First-principles data

| compound | space group | theory | remark | highest optical phonon frequency at Γ [cm⁻¹] |
|---|---|---|---|---|
| Fe2Ir2Co2GaSi | P-4m2 | PBEsol | without LO-TO splitting | 330 |
| NbGa12 | Im-3 | PBEsol | without LO-TO splitting | 202 |
| YSc2AlC | P4/mmm | MACE-MPA-0 (machine-learned potential) | without LO-TO splitting | 367 |
| AgSi2Sb2As | Cc | PET-OMat-S (machine-learned potential) | without LO-TO splitting | 339 |
| Ti4MoRh3 | P4/mmm | PET-OMat-S (machine-learned potential) | without LO-TO splitting | 298 |
| KYNiCl6 | P312 | PBEsol | without LO-TO splitting | 270 |
| ScCu4Sb2 | P42/mnm | PET-OMat-S (machine-learned potential) | without LO-TO splitting | 208 |
| Ga3PAs2 | I-4m2 | r2SCAN | without LO-TO splitting | 355 |
| Ni7AgIn4 | Imm2 | MACE-MPA-0 (machine-learned potential) | without LO-TO splitting | 266 |
| Pu | Fddd | MACE-MPA-0 (machine-learned potential) | without LO-TO splitting | 160 |
| SnMn2F6 | P-31m | MACE-MPA-0 (machine-learned potential) | without LO-TO splitting | 360 |
| Pb3Cd2S5 | R-3m | MACE-MPA-0 (machine-learned potential) | without LO-TO splitting | 263 |
| HfPd8 | I4/mmm | PET-OMat-S (machine-learned potential) | without LO-TO splitting | 192 |
| MgHg3Se3Te | P3m1 | PET-OMAD-S+D3(BJ) (machine-learned potential) | without LO-TO splitting | 279 |
| AgSn2Se3 | Immm | PBEsol | without LO-TO splitting | 141 |
| Y2HfIr3 | P4/mmm | PET-MAD-S 1.6 (machine-learned potential) | without LO-TO splitting | 205 |